Calculated properties

Calculations on the gas-phase reaction Ga(iBu)3 → GaH(iBu)2 + Me2C=CH2 with CCSD(T)//PBE0-D3(BJ) (remark: not checked against measurements) yield a reaction enthalpy ΔHr at T = 298 K of 99.5 kJ mol⁻¹.